Task: estimate the DFT (LDA) result for Sr3PbHf2O9 [No. 164].
Answer: theoretical energy band gap 3.11 eV